Computed values

| formula | symmetry | method | remark | energy relative to the composition-weighted average of Zn₃SSeTe and Mg₃SSeTe in their Cm forms [meV atom⁻¹] |
|---|---|---|---|---|
| Mg₃Zn₃S₂Se₂Te₂ | P1 | LDA | doubtful: it includes the strain energy of another functional's geometry | 32.95 |
| MgZn₅S₂Se₂Te₂ | P1 | r²SCAN+D4 | - | 19.25 |